Simulation summary

IrPtGe2 (Pmn21); SevenNet-0 (machine-learned potential); atomic volume: 16.3 Å^3/atom
scheelite LaNbO$_4$, (0 0 1) surface, 5.9 Å film; GGA-PBE; average nearest-neighbour interatomic distance: 1.950 Å; slab thickness d between the centres of the outermost atoms: 4.675 Å; shortest nearest-neighbor distance: 1.830 Å
SnSiO$_4$ (#20), (1 1 0) surface, 15.3 Å film; GGA-PBE (remark: doubtful: it includes the strain energy of another functional's geometry); surface energy: 0.56 J m⁻²
TiB (#62), (0 1 0) surface, 6.1 Å film; r²SCAN; calculated band gap: 0.00 eV [experimental value: bulk TiB (Pnma): band gap 0 eV (a metal, no gap)]
InGa$_4$AlN$_6$ (#8), (0 1 0) surface, 4.9 Å film; r²SCAN; ionization potential: 5.89 eV
alpha-Ti (P63/mmc); LDA (VWN); DOS within ~0.2 eV of E$_F$: 1.142 states/eV per atom; mean Fermi velocity ⟨v$_F$⟩: 2.465 10⁵ m/s
GeSi$_2$N$_4$ (#74), neutral interstitial F atom, 28-atom cell; PBEsol+D3; calculated largest energy gap near the Fermi level: 1.728 eV; calculated occupied-unoccupied gap: 0.000 eV
NiRu$_3$Si$_8$ (#221); GGA-PBEsol; calculated band gap: 0.00 eV
Ta$_4$NbVC$_4$ (#12); PET-OMat-S (machine-learned potential); formation enthalpy: -0.59 eV/atom
TaAs (#109), (1 1 0) surface, 3.6 Å film; r²SCAN; average nearest-neighbour interatomic distance: 2.555 Å; slab thickness d between the centres of the outermost atoms: 3.040 Å; shortest nearest-neighbor distance: 2.538 Å
Ir$_3$NiPt$_2$Cu$_3$ (#157); GGA-PBEsol; DOS within ~0.4 eV of E$_F$: 1.185 states/eV per atom; spin polarization near the Fermi level: -2.91 %; largest local spin magnetic moment μ$_{spin}$: 0.272 μB
ZrLi (P4/nmm), (100) surface, 4.5 Å film; LDA (remark: doubtful: it includes the strain energy of another functional's geometry); surface energy: 1.35 J m⁻²
SnGeBi$_4$Se$_8$ (#8), isolated sheet, 2 layers; PBE+D3(BJ) (remark: doubtful); electron work function: 5.58 eV
BaTe, thin (110)-oriented layer, about 10 Å thick; HSE06@PBE; ionization potential: 4.49 eV
In$_6$As$_5$Sb (#8), (0 1 0) surface, 19.6 Å film; RPBE+D3 (remark: doubtful: it includes the strain energy of another functional's geometry); surface energy: 0.60 J m⁻²
HfTa$_2$C$_3$ (#139), C-site B (next to 4 Hf and 2 Ta), 1 in 15; r2SCAN+D3(BJ); substitution energy: 0.85 eV